## Mg2MnAl3 (space group Cmcm)
r2SCAN results
formation energy per atom: -0.15 eV per atom

## Ag2MnCl4 (space group I-42m)
HSE06 results
calculated electronic band gap: 3.66 eV

## BaNi2P4 (space group Fddd)
r2SCAN results
Ba 5d partial density of states at the Fermi level per eV per Ba atom: 0.15
Ni 3d partial density of states at the Fermi level per eV per Ni atom: 0.57
P 3p partial density of states at the Fermi level per eV per P atom: 0.25

## HoNi4P2 (space group P4_2/mnm)
r2SCAN results
Ho 5d orbital occupancy per atom: 2.5
Ni 3d orbital occupancy per atom: 8.8
DOS-weighted average of E − E_F over occupied Ni 3d states: -2.19 eV
P 3p orbital occupancy per atom: 3.8
DOS-weighted average of E − E_F over occupied P 3p states: -5.07 eV

## Ba2B6O9(OH)4 (space group P2_1)
r2SCAN results
b-axis hole mass m_h,b: 16 mₑ
effective hole mass along a direction tilted 9° from the c axis: 21 mₑ

## Pa2IBr8 (space group C2/m)
r2SCAN+rVV10 results
Bader volume averaged over Pa sites: 20.2 Å^3
Bader volume averaged over I sites: 52.7 Å^3
Bader volume averaged over Br sites: 39.9 Å^3

## ordered Ta1.5Nb1.5Ir (space group R32)
r2SCAN results
density of states at the Fermi level with spin-orbit coupling: 0.41 per eV per atom
cohesion energy calculated with SO coupling: 7.33 eV per atom

## BaTeO3 (barium tellurite) (space group Pnma)
r2SCAN + spin-orbit coupling results
valence-band spin splitting: 0.00 meV
k-linear spin-splitting coefficient of the valence band: 0.00 eV Å
magnitude of the conduction-band spin splitting: 0.00 meV
CB spin-splitting coefficient α: 0.00 eV Å